Simulation summary

Within revPBE, BiY4SbS3 (P-6m2, hexagonal) (remark: doubtful: it includes the strain energy of another functional's geometry) is found to have an energy of mixing from Y4Sb2S3 and Y4Bi2S3 in the P-6m2 structure of 1.166 meV/atom.